Simulation summary

When an intermediate of the gas-phase oxidative addition Rh(acac) + SiH2Cl2 → Rh(SiH2Cl)(acac)Cl (triplet, with both the old and the new bonds, off the path; acac: acetylacetonate) is calculated with r²SCAN-D4//ωB97X-D3(BJ) (remark: not checked against measurements; a ground state's spin is unsure), the enthalpy relative to the separated reactants at 298 K is -160.1 kJ mol⁻¹.

When the reactant complex of the gas-phase oxidative addition Rh(C2H4)(acac) + HCl → RhH(C2H4)(acac)Cl (singlet; acac: acetylacetonate) is calculated with PW6B95-D3(BJ)//ωB97X-D3(BJ) (remark: not checked against measurements), the enthalpy relative to the separated reactants at 298 K is -68.5 kJ mol⁻¹.

When the reactant complex of the gas-phase abstraction ZrF4 + CH3 → ZrF3 + CH3F (doublet) is calculated with ωB97M-V//ωB97X-D3(BJ) (remark: not checked against measurements), the enthalpy relative to the separated reactants at 298 K is -18.7 kJ mol⁻¹.

We ran r²SCAN-D4//ωB97X-D3(BJ) on the product complex of the gas-phase ligand exchange AlH(CH3)2 + Zn(C2H5)2 → AlH(C2H5)(CH3) + Zn(C2H5)(CH3) (singlet) (remark: not checked against measurements) and found that its enthalpy relative to the separated reactants at 298 K is -97.3 kJ mol⁻¹.

When the reactant complex of the gas-phase insertion SiH3N(CH3)2 + SiF2 → CH3N(CH3)SiH2SiHF2 (singlet) is calculated with ωB97M-V//ωB97X-D3(BJ) (remark: not checked against measurements), the enthalpy relative to the separated reactants at 298 K is -68.7 kJ mol⁻¹.

We ran ωB97M-V//ωB97X-D3(BJ) on the product complex (PC) for the ligand exchange NbF₅(g) + AlCl₃(g) → NbClF₄(g) + AlCl₂F(g) (2S+1 = 1) (remark: not checked against measurements) and found that its enthalpy relative to the separated reactants at 298 K is -135.0 kJ mol⁻¹.

When the product complex (PC) for the ligand exchange SiH₂Cl₂(g) + Al(C₂H₅)₃(g) → SiHCl₂CH₂CH₃(g) + AlH(C₂H₅)₂(g) (2S+1 = 1) is calculated with PBE0-D3(BJ)//ωB97X-D3(BJ) (remark: not checked against measurements), the enthalpy relative to the separated reactants at 298 K is -66.8 kJ mol⁻¹.

When the reactant complex of the gas-phase oxidative addition Mo(CO)5 + H2O → MoH(OH)(CO)5 (singlet) is calculated with r²SCAN-D4//ωB97X-D3(BJ) (remark: not checked against measurements), the enthalpy relative to the separated reactants at 298 K is -80.5 kJ mol⁻¹.

We ran r²SCAN-D4//ωB97X-D3(BJ) on the reactant complex of the gas-phase reaction HfCpCl3 + SiH(NH2)3 → HfHCl3 + Si(NH2)3(cyclo[CHCHCHCHCH]) (singlet; second reactant: a molecular model of a hydride on nitride; surface modeled: silicon nitride) (remark: not checked against measurements) and found that its enthalpy relative to the separated reactants at 298 K is -60.3 kJ mol⁻¹.

When the post-reaction complex for the gas-phase silyl transfer Nb(CH₃O)₅ + Si₂H₆ → Nb(CH₃O)₄(SiH₃) + SiH₃OCH₃ (2S+1 = 1) is calculated with ωB97M-V//ωB97X-D3(BJ) (remark: not checked against measurements), the enthalpy relative to the separated reactants at 298 K is -21.3 kJ mol⁻¹.

When the product complex of the gas-phase protolysis Cu(acac)2 + HI → Cu(acac)I + Hacac (doublet; Hacac: acetylacetone (enol), acac: acetylacetonate) is calculated with PBE0-D3(BJ)//ωB97X-D3(BJ) (remark: not checked against measurements), the enthalpy relative to the separated reactants at 298 K is -65.1 kJ mol⁻¹.

We ran ωB97M-V//ωB97X-D3(BJ) on the reactant complex for gas-phase abstraction from AlH(CH₃)₂ by NH₂ to give AlH(CH₂)(CH₃) and NH₃ (doublet spin state) (remark: not checked against measurements) and found that its enthalpy relative to the separated reactants at 298 K is -127.5 kJ mol⁻¹.

When an intermediate of the gas-phase ligand exchange NbF5 + AlH(CH3)2 → NbHF4 + Al(CH3)2F (singlet, with both the old and the new bonds) is calculated with ωB97M-V//ωB97X-D3(BJ) (remark: not checked against measurements), the enthalpy relative to the separated reactants at 298 K is -133.6 kJ mol⁻¹.

When the prereaction complex for the ligand exchange ZrF₄(g) + AlH(CH₃)₂(g) → ZrHF₃(g) + Al(CH₃)₂F(g) (2S+1 = 1) is calculated with ωB97M-V//ωB97X-D3(BJ) (remark: not checked against measurements), the enthalpy relative to the separated reactants at 298 K is -84.6 kJ mol⁻¹.

We ran ωB97M-V//ωB97X-D3(BJ) on the reactant complex of the gas-phase protolysis SnCl4 + CH3OH → Sn(CH3O)Cl3 + HCl (singlet) (remark: not checked against measurements) and found that its enthalpy relative to the separated reactants at 298 K is -41.0 kJ mol⁻¹.

When the product complex of the gas-phase ligand exchange MoO2Br2 + SiH(CH3)3 → MoH(O)2Br + SiBr(CH3)3 (singlet) is calculated with PW6B95-D3(BJ)//ωB97X-D3(BJ) (remark: not checked against measurements), the enthalpy relative to the separated reactants at 298 K is -0.6 kJ mol⁻¹.